Simulation summary

Crystal & Symmetry & System & Theory & Remark & Result \\
\hline
Pb solute atom in the Σ7 (321)/[$\bar{1}$11] symmetric tilt GB in face-centred cubic Al & - & substitutional at an Al site 2.1 Å from the GB plane, one solute per 1.19 nm² & DFT-r2SCAN & this method missed its lab check & solute segregation energy, referenced to a substitutional site in bulk Al (negative values favour segregation) -0.76 eV \\
H-loss channel forming WF$_2$⁻ in DEA to gaseous WHF$_2$ & - & - & r2SCAN-D4//ωB97X-D3(BJ) & not checked against measurements; a ground state's spin is unsure & reaction threshold energy from thermochemistry at 0 K 1.86 eV \\
bare β-Ga2O3(010) & - & reaction Ga* + 3 Hacac(g) → Ga vacancy holding 3 H + Ga(acac)3(g) at a top Ga atom (originally bonded to 3 O), 1.37 nm² cell & ωB97M-V//r2SCAN+rVV10 & r2SCAN+rVV10 missed its lab check on which materials etch; the surface is metastable, as it has a lower form & energy of the overall reaction per atom removed -4.07 eV \\
Si-doped GaN (P63mc, 1.39% of Ga sites substituted, 6.1×10²⁰ cm⁻³) & - & neutral dopants in a periodic supercell, undoped r2SCAN lattice parameters, without SOC & LAK on r2SCAN geometries & not checked against measurements & height of the Fermi level above the conduction band bottom for rigid-band doping of the pure crystal to the same free-electron density 0.929 eV; Fermi-level DOS of the undoped crystal in the rigid-band approximation (RBA) at the same electron density n 1.3e+21 per eV per cm³ \\
Rh(111) with one Rh atom 2.2 Å below the surface replaced by Ru & - & - & r2SCAN+rVV10 on rescaled rev-vdW-DF2 geometries & the same calculation in rev-vdW-DF2 missed its lab check on pure metals; the slab may have a lower magnetic state & substitutional energy of Ru at the Rh site (μ_Ru and μ_Rh from the pure solids) -0.08 eV; energy change on moving the impurity to this site from an equivalent site 4.3 Å below the surface -0.11 eV \\
an extra N atom in amorphous Ti37Al27C36 & - & mean over cells, without zero-point energy & RPBE on rescaled r2SCAN geometries & not checked against measurements; the glass itself settled at a site, which makes this unsure; for H in metallic glasses such barriers are mostly above the measured ones; a learned potential made the glass & E$_a$ for diffusion 1.52 eV \\
gaseous B(SH)3 & - & name: tris(sulfanyl)borane & ωB97M-V//ωB97X-D3(BJ) & - & S 3p weight in the hole orbital created by vertical ionization 99 %; rms radius of the orbital vacated by ionization without geometry relaxation 2.0 Å \\
isolated system of one neutral krypton atom and one neutral silver atom & - & minimum-energy electronic state among those found & scalar-relativistic r2SCAN & - & highest occupied one-electron energy level at an internuclear separation of 0.3 Å -2.17 eV; highest occupied one-electron energy level at an internuclear separation of 0.35 Å -2.33 eV; highest occupied one-electron energy level at an internuclear separation of 0.4 Å -2.37 eV; highest occupied one-electron energy level at an internuclear separation of 0.45 Å -2.83 eV; highest occupied one-electron energy level at an internuclear separation of 0.5 Å -2.63 eV; highest occupied one-electron energy level at an internuclear separation of 0.6 Å -2.90 eV \\
gaseous CoI3 & - & name: cobalt triiodide & ωB97M-V//ωB97X-D3(BJ) & - & cation relaxation energy (E$_{rearranged}$ − E$_{neutral}$ geometry) -0.71 eV \\
Zr(NMe2)4 adsorbed on α-cristobalite SiO2(101) with 4.9 Si-CH3 per nm² & - & coverage 0.61 per nm², intact & r2SCAN+rVV10 & - & shortest nonbonded distance from Zr of the adsorbed species to H of the substrate surface 3.67 Å \\
P21/c-Hf$_{0.5}$Zr$_{0.5}$O$_2$ & - & epitaxially strained to the (111) plane of the polar phase at +1% biaxial strain, in its own lowest-energy orientation, single Hf$_{16}$Zr$_{16}$O$_{64}$ SQS & DFT (LDA) & not checked against measurements & shortest pseudocubic lattice parameter 4.883 Å; intermediate pseudocubic lattice constant 5.027 Å; longest edge of the pseudocubic cell 5.259 Å \\
3C-SiC & No. 216 & W interstitial & DD-RSH-CAM & a lower state may be missing; spin-orbit coupling matters here, and is left out; less sure for a partly filled d or f shell; this method missed its lab check & (4+/3+) level relative to the valence band maximum 0.40 eV; (4+/3+) level's depth below the conduction band minimum 2.04 eV; (3+/2+) level relative to the valence band maximum 0.81 eV; (3+/2+) level's depth below the conduction band minimum 1.63 eV; (2+/+) level relative to the valence band maximum 1.19 eV; (2+/+) level's depth below the conduction band minimum 1.25 eV \\
L12 MgAg3 & Pm-3m & - & DFT-PBEsol & not checked against measurements & ρ₀λ product (constant mean free path approximation) 8.57 ×10⁻¹⁶ Ω m² \\
Rh$_5$Sr$_2$B$_4$ & No. 69 & structure optimized with r2SCAN, axes chosen so that c > b > a & DFT-HSE06 & - & resistivity–mean free path product for transport along a, constant-λ approximation 20.1 ×10⁻¹⁶ Ω m²; b-axis ρ₀λ figure of merit in the constant-mean-free-path approximation 22.6 ×10⁻¹⁶ Ω m²; product of bulk resistivity and electron mean free path for current along c, with constant mean free path 20.2 ×10⁻¹⁶ Ω m²; resistivity scaling figure of merit ρλ (constant-λ approximation, from orientation-averaged σ) 20.9 ×10⁻¹⁶ Ω m² \\
single Bi atom on freestanding graphene with a divacancy reconstructed into three pentagons and three heptagons & - & - & r2SCAN+rVV10 & this method missed its lab check & binding energy at the global-minimum site with respect to the free atom, positive if bound 0.71 eV; E$_{TS}$ − E$_{free}$ atom for penetration through the sheet 7.88 eV; lowest-energy-site energy with respect to bulk bismuth 1.83 eV; energy change on moving one Bi atom from the bulk to the transition state for crossing the sheet 10.42 eV; most favourable site energy, adatom on the perfect sheet taken as zero -0.54 eV; energy of the penetration transition state referenced to the adatom on the pristine sheet 8.05 eV \\
single Cs atom on freestanding monolayer h-BN with one B vacancy & - & adsorbed state, relaxed & r2SCAN+rVV10 & this method missed its lab check & distance from the sheet's mid-plane 2.67 Å \\